formula	space group	case	theory	remark	top zone-centre optical mode [cm⁻¹]
CdZn5SSe5	Pm	-	MACE-MPA-0+D3(BJ) (machine-learned potential)	without LO-TO splitting	297
sodium strontium antimonide (NaSrSb)	F-43m, No. 216	-	PBEsol	doubtful; without LO-TO splitting	151
As2 Ba1 Mg2 O8	R-3, No. 148	at p = 6 GPa	r2SCAN	without LO-TO splitting	926
PtAu5 intermetallic	Cmmm, No. 65	-	r2SCAN	without LO-TO splitting	150